Computed values

Cs₂KMoBr₆ (Fm-3m, #225) by optPBE-vdW (remark: doubtful) → electron effective mass 1.93 m_e
Na2BePbP2 (P3m1) by LDA (remark: doubtful: the gap is so narrow that the bands may be inverted) → electron effective mass 0.38 m_e
LiVPtCd (F-43m) by optB88-vdW (remark: doubtful: the gap is so narrow that the bands may be inverted) → electron effective mass 0.34 m_e
Al2Te2ClBr (Cm) by MS-PBEl (remark: doubtful) → electron effective mass 0.37 m_e
AsS₂ (C2/m, #12), +2% strain along [010], no Poisson relaxation by r²SCAN+D3(BJ) → electron effective mass 0.60 m_e
RbPbBi (P6₃mc, #186) by r²SCAN (remark: doubtful) → electron effective mass 0.23 m_e
CaTiCl6 (R-3m) by r²SCAN+D3(BJ) (remark: doubtful: it relaxed to a cell whose proportions differ from the given one's by over 8%) → electron effective mass 2.91 m_e
Pb₄H₈N₂S₂ (C2/c, #15), same cell size and shape as Sn₄H₈N₂S₂ by HSE06 → electron effective mass 0.57 m_e
MoWO6 (P4mm) by r²SCAN (remark: doubtful) → electron effective mass 0.26 m_e
C₁₄H₁₄N₄O₄ (P-1, #2), (100) biaxial strain, ε = +4.5% by r²SCAN+D3(BJ) (remark: doubtful) → electron effective mass 6.00 m_e
Cd₅BeSSe₅ (P3m1, #156) by HLE17 → electron effective mass 0.17 m_e
V₂AgO₆ (P-1, #2) by r²SCAN → electron effective mass 2.81 m_e
C2Cl4N3P (Cmcm), -2% uniaxial strain along [001] by LDA (remark: doubtful) → electron effective mass 5.34 m_e
BaAgPTe4 (I-4) by PBEsol → electron effective mass 0.86 m_e
GaBr₂ (C2/m, #12), at a pressure of 6 GPa by LDA → electron effective mass 0.27 m_e
InB2N3 (P63/m) by r²SCAN+rVV10 → electron effective mass 0.31 m_e
C₄H₁₀N₂S₄ (P2₁/c, #14) by r²SCAN → electron effective mass 1.31 m_e
BeZn₂Se₂Te (P3m1, #156), (10-10) biaxial strain, ε = +2.25% by TM → electron effective mass 0.14 m_e
Ca₂Al₂S₂Se₃ (P-3m1, #164) by HSE06+D3(BJ) → electron effective mass 0.23 m_e
C6Br8O4 (P-1), at 3 GPa by r²SCAN+D4 → electron effective mass 4.02 m_e
C₁₈H₄I₄N₄S₄ (P-1, #2), at a pressure of 2 GPa by HSEsol (remark: doubtful) → electron effective mass 1.19 m_e
thortveitite (Sc₂Si₂O₇) (C2/m, #12) by HSE06 → electron effective mass 1.78 m_e
Ag₂HgSiSTe₃ (Cm, #8) by LDA → electron effective mass 0.11 m_e
Ag2CdSiSSe3 (Cm) by PBEsol → electron effective mass 0.09 m_e